Calculated properties

crystal	space group	case	theory	result
NiAuSn	F-43m	119Sn Mössbauer spectrum	r²SCAN	Sn isomer shift relative to CaSnO3 or SnO2 1.83 mm/s; Mössbauer quadrupole splitting of tin 0.00 mm/s
Ba2 Sn1 Zn2	No. 65	119Sn Mössbauer effect	r²SCAN	Sn isomer shift relative to CaSnO3 or SnO2 2.11 mm/s; Mössbauer quadrupole splitting of tin 1.59 mm/s; tin electric field gradient (Vzz) -18.8 ×10²¹ V/m²; tin electric field gradient (EFG) asymmetry parameter 0.35
Cu2 Sn1 Te3	No. 9	119Sn Mössbauer effect	r2SCAN+rVV10	Sn isomer shift relative to CaSnO3 or SnO2 2.20 mm/s; Mössbauer quadrupole splitting of tin 0.72 mm/s; tin electric field gradient (Vzz) -7.95 ×10²¹ V/m²; tin electric field gradient (EFG) asymmetry parameter 0.76
beta-tin monosulfide	-	119Sn Mössbauer effect	r2SCAN+rVV10	Sn isomer shift relative to CaSnO3 or SnO2 3.43 mm/s; Mössbauer quadrupole splitting of tin 1.39 mm/s; tin electric field gradient (Vzz) -16.8 ×10²¹ V/m²; tin electric field gradient (EFG) asymmetry parameter 0.08
Ac3 Al4 Sn2	No. 12	119Sn Mössbauer effect	r²SCAN	Sn isomer shift relative to CaSnO3 or SnO2 1.70 mm/s; Mössbauer quadrupole splitting of tin 0.57 mm/s; tin electric field gradient (Vzz) -6.93 ×10²¹ V/m²; tin electric field gradient (EFG) asymmetry parameter 0.00
Au2 Mg1 Sn1	No. 6	119Sn Mössbauer effect	r²SCAN	Sn isomer shift relative to CaSnO3 or SnO2 2.25 mm/s; Mössbauer quadrupole splitting of tin -0.68 mm/s; tin electric field gradient (Vzz) 8.06 ×10²¹ V/m²; tin electric field gradient (EFG) asymmetry parameter 0.36
C13H15Cl4N3O2Sn	No. 2	119Sn Mössbauer effect	r2SCAN+rVV10	Sn isomer shift relative to CaSnO3 or SnO2 0.55 mm/s; Mössbauer quadrupole splitting of tin -0.12 mm/s; tin electric field gradient (Vzz) 1.40 ×10²¹ V/m²; tin electric field gradient (EFG) asymmetry parameter 0.13
Mg4Rh5Sn	P4/mmm	119Sn Mössbauer spectrum	r²SCAN	Sn isomer shift relative to CaSnO3 or SnO2 1.21 mm/s; Mössbauer quadrupole splitting of tin 0.42 mm/s; tin electric field gradient (Vzz) -5.12 ×10²¹ V/m²; tin electric field gradient (EFG) asymmetry parameter 0.00
Br6 Cd1 Rb1 Sn1	No. 163	119Sn Mössbauer effect	r2SCAN+rVV10	Sn isomer shift relative to CaSnO3 or SnO2 2.84 mm/s; Mössbauer quadrupole splitting of tin 0.02 mm/s; tin electric field gradient (Vzz) -0.30 ×10²¹ V/m²; tin electric field gradient (EFG) asymmetry parameter 0.01
Au1 Pd1 Rh1 Sn1	No. 47	119Sn Mössbauer effect	r²SCAN	Sn isomer shift relative to CaSnO3 or SnO2 1.65 mm/s; Mössbauer quadrupole splitting of tin -0.68 mm/s; tin electric field gradient (Vzz) 8.06 ×10²¹ V/m²; tin electric field gradient (EFG) asymmetry parameter 0.36
Li4 Sb2 Sn1	No. 166	119Sn Mössbauer effect	r²SCAN	Sn isomer shift relative to CaSnO3 or SnO2 3.35 mm/s; Mössbauer quadrupole splitting of tin 0.04 mm/s; tin electric field gradient (Vzz) -0.47 ×10²¹ V/m²; tin electric field gradient (EFG) asymmetry parameter 0.00
Au1 La6 Sn2	No. 189	119Sn Mössbauer effect	r²SCAN	Sn isomer shift relative to CaSnO3 or SnO2 1.88 mm/s; Mössbauer quadrupole splitting of tin -0.29 mm/s; tin electric field gradient (Vzz) 3.49 ×10²¹ V/m²; tin electric field gradient (EFG) asymmetry parameter 0.00